Calculated properties

crystal  space group  system  theory  remark  result
YTmO₃  C2  -  DD-r2SCANH  4f levels left out  excess of the least direct gap over the band gap by DD-r2SCANH 0.04 eV
Rh₆MgGeAs₃  P6̄m2  -  r2SCAN+rVV10  -  calculated band gap 0.0 eV
Ni₃CoSi₈ (111) surface  Pm3̄m  spin polarisation off  r²SCAN  -  work function 4.8 eV
Al₇InN₈  Cm  -  HSE06  -  density 3.94 g/cm³; energy above competing phases 54 meV/atom
Cs2NaSbBr6  Fm-3m  (110) surface  r2SCAN+rVV10  -  surface energy 0.2 J/m²
HfBaN₂  P4/nmm  -  r²SCAN  -  lattice thermal conductivity in its best direction at 300 K by the Boltzmann equation in r2SCAN 7.57 W/(m K)
Au₂Mg₃Tm (112̄0) surface  P6̄2m  -  r²SCAN  -  surface energy 1.1 J/m²
AlSiO₃  P3̄1m  -  HSE06  -  net magnetic moment 0.0 μB per atom
Zn₂Fe₆C  P4/mmm  -  r²SCAN  -  density 7.69 g/cm³; energy above competing phases 87 meV/atom; cohesive energy 4.21 eV/atom; states at Fermi level 0.59 per eV per atom
Ti₂AsTe₂ (0001) surface  R3̄m  -  r2SCAN+rVV10  -  surface energy 0.2 J/m²
Sn₃BaS₄  P2₁/c  -  r2SCAN+rVV10  -  formation energy -1.0 eV per atom
ZrCu₂Sr₂S₅  C2/m  -  r2SCAN with independent particles and HSE06's gap  -  spread of the onset of absorption between polarisations 0.16 eV; electronic permittivity by independent particles 7.55; limiting solar efficiency of a film 500 nm thick 22.0 %; absorption coefficient at 589 nm 3.18 per μm
Ba₆Na  P1̄  -  r²SCAN  -  density 3.16 g/cm³; energy above competing phases 20 meV/atom; cohesive energy 1.90 eV/atom; states at Fermi level 0.82 per eV per atom
AlGdO₃ perovskite  -  -  r2SCAN, with a whole hole  -  cross-section at the first peak of the O K edge with a whole hole 0.944 Mb; first peak of the O K edge with a whole hole 535.43 eV; first inflection of the O K edge with a whole hole 532.4 eV; tallest peak of the O K edge with a whole hole 541.8 eV
BaGa2Se4  Cccm  (011) surface  r2SCAN+rVV10  -  surface energy 0.4 J/m²
GaZnAsS (011̄8) surface  R3m  -  r²SCAN  -  surface energy 0.6 J/m²
Ni₃LiO₄  C2/m  -  Boltzmann equation in r2SCAN+U  without scattering by spins  ratio of the best direction's lattice thermal conductivity to the worst's at 300 K by the Boltzmann equation in r2SCAN+U 1.29; lattice thermal conductivity in its worst direction at 300 K by the Boltzmann equation in r2SCAN+U 9.32 W/(m K); mean lattice thermal conductivity in r2SCAN+U at 300 K 10.76 W/(m K)
Os₃Mn (0001) surface  P6₃/mmc  -  r²SCAN  -  surface energy 2.7 J/m²
Nd₃PbO₆  R3̄  -  r²SCAN  -  lattice thermal conductivity along a at 300 K by the Boltzmann equation in r2SCAN 4.09 W/(m K); lattice thermal conductivity along b at 300 K by the Boltzmann equation in r2SCAN 4.09 W/(m K); lattice thermal conductivity along c at 300 K by the Boltzmann equation in r2SCAN 4.33 W/(m K); free path beyond which half of the heat is carried at 300 K by the Boltzmann equation in r2SCAN 74.1 nm; mean lattice thermal conductivity with one isotope of each element at 300 K by the Boltzmann equation in r2SCAN 4.19 W/(m K); share of the heat-carrying phonons' scattering that is by four-phonon collisions at 300 K by the Boltzmann equation in r2SCAN 7.6 %
DyCsS₂  P6₃/mmc  -  r²SCAN  -  bulk modulus 46 GPa
HgInAsSe  R3m  -  r²SCAN  -  volume 29 Å³ per atom
Ga₂CaTe₄  Cccm  -  DD-RSH-CAM with spin-orbit coupling  -  calculated excess of the least direct gap over the band gap by DD-RSH-CAM 0.27 eV
Mo₂Nb₃Ta₂ (110) surface  I4mm  -  r²SCAN  -  surface energy 2.5 J/m²
Ti2S  Pnnm  wavelength: 633, thickness: 10  GGA-PBEsol  -  yellowness b* 2; chroma C* 2; share of sunlight that a flat surface absorbs 42 %; transmittance of daylight through a film 10 nm thick 21 %; width of the hyperbolic range of photon energy 0.00 eV; contrast of the reflectance between polarisations at 633 nm 4 points